Task: estimate the DFT (r2SCAN) result for a nearest-neighbor Sc_Si–F_i pair in 4H-silicon carbide (4H polytype, charge +1, Cs symmetry, atom: the defect's F, with 1 C and 1 Sc as neighbours).
Answer: Einstein frequency along the stiffest axis (all other atoms fixed) 778 cm⁻¹, Einstein-oscillator wavenumber ν̃_E for one atom vibrating along its second-stiffest axis in an otherwise rigid lattice 247 cm⁻¹ and lowest vibrational wavenumber from the single-atom partial Hessian (all other atoms frozen) 161 cm⁻¹